First-principles data

Within r2SCAN, Sb2(PO4)3 in R-3 is found to have a u_rms of Sb along c at 298 K of 0.086 Å, an rms displacement of Sb perpendicular to c at 298 K of 0.073 Å, a u_rms of P along c at 298 K of 0.088 Å, an rms displacement of P perpendicular to c at 298 K of 0.080 Å, a u_rms of O along c at 298 K of 0.127 Å and an rms displacement of O perpendicular to c at 298 K of 0.117 Å. AgCu₂VSe₄ in P-42m was studied in r2SCAN, where its u_rms of Ag along c at 298 K equals 0.110 Å, its rms displacement of Ag perpendicular to c at 298 K equals 0.167 Å, its u_rms of Cu along c at 298 K equals 0.143 Å, its rms displacement of Cu perpendicular to c at 298 K equals 0.118 Å, its u_rms of V along c at 298 K equals 0.100 Å and its rms displacement of V perpendicular to c at 298 K equals 0.091 Å. LiMn₄O₈ in P2₁2₁2₁ was studied in r²SCAN+U, where its root mean square displacement (RMSD) of O along the crystallographic a axis at 298 K equals 0.071 Å, its rms displacement of O along the b axis at 298 K equals 0.070 Å and its u_rms of O along c at 298 K equals 0.072 Å. Within r²SCAN+U+rVV10, Cs₃V₂Br₉ in P6₃/mmc is found to have a u_rms of Cs along c at 298 K of 0.171 Å, an rms displacement of Cs perpendicular to c at 298 K of 0.162 Å, a u_rms of V along c at 298 K of 0.132 Å, an rms displacement of V perpendicular to c at 298 K of 0.131 Å, a u_rms of Br along c at 298 K of 0.156 Å and an rms displacement of Br perpendicular to c at 298 K of 0.150 Å.